Computed values

When a w-Al₀.₆₇Sc₀.₃₃N(0001) capacitor (Au(001) electrodes, shorted, V = 0) (thickness 8 cation layers, zigzag-chain ordering of the minority cation, fcc-Au strained to the film's in-plane lattice, single domain, abrupt interfaces, P pointing from the first layer to the last) is calculated with r²SCAN+rVV10 (remark: not checked against measurements), the avg. cation Bader charge, cation plane no. 1 is 2.24 e, the avg. cation Bader charge, cation plane no. 2 is 2.24 e, the avg. cation Bader charge, cation plane no. 3 is 2.24 e, the avg. cation Bader charge, cation plane no. 4 is 2.24 e, the avg. cation Bader charge, cation plane no. 5 is 2.24 e and the avg. cation Bader charge, cation plane no. 6 is 2.24 e.
When a shorted capacitor of tetragonal (P4mm) BaTiO3 (001) on SrO-ended SrRuO3(001) and under TiN(001) (17 cation planes thick, ending in TiO2, cubic perovskite SrRuO3 and rock-salt TiN strained to fit the film, abrupt single-domain model, polarized away from the top interface, reached by spontaneous reversal from the opposite polarity, planes counted from the interface that the polarization points away from) is calculated with r²SCAN+rVV10 (remark: not checked against measurements; the top electrode is strained by up to 6.1%), the avg. cation Bader charge, cation plane no. 1 is 2.19 e, the avg. cation Bader charge, cation plane no. 2 is 1.57 e, the avg. cation Bader charge, cation plane no. 3 is 2.29 e, the avg. cation Bader charge, cation plane no. 4 is 1.56 e, the avg. cation Bader charge, cation plane no. 5 is 2.28 e and the avg. cation Bader charge, cation plane no. 6 is 1.56 e.
We ran r²SCAN+rVV10 on a metal-ferroelectric-metal stack of (001)-oriented P4mm PbZr₀.₅Ti₀.₅O₃ and Pd(001) electrodes at zero bias (17 cation planes thick, ending in PbO, ordered alloy, fcc Pd strained to fit the film, single domain, planes counted from the interface that the polarization points away from) (remark: not checked against measurements; an interface reacted) and found that its avg. cation Bader charge, cation plane no. 1 is 1.29 e, its avg. cation Bader charge, cation plane no. 2 is 2.43 e, its avg. cation Bader charge, cation plane no. 3 is 1.39 e, its avg. cation Bader charge, cation plane no. 4 is 2.45 e, its avg. cation Bader charge, cation plane no. 5 is 1.40 e and its avg. cation Bader charge, cation plane no. 6 is 2.45 e.
When (001)-oriented polar orthorhombic ZrO₂ (space group Pca2_1) between short-circuited (110)-oriented tungsten electrodes (8 cation planes thick, bcc W strained to fit the film, abrupt single-domain model, polarization counted from cubic fluorite, with 1/2 O added and 1/2 H added for each outermost cation at its top interface, polarized toward the top interface, planes counted from the interface that the polarization points away from) is calculated with r²SCAN+rVV10 (remark: not checked against measurements), the avg. cation Bader charge, cation plane no. 1 is 2.45 e, the avg. cation Bader charge, cation plane no. 2 is 2.68 e, the avg. cation Bader charge, cation plane no. 3 is 2.68 e, the avg. cation Bader charge, cation plane no. 4 is 2.68 e, the avg. cation Bader charge, cation plane no. 5 is 2.68 e and the avg. cation Bader charge, cation plane no. 6 is 2.68 e.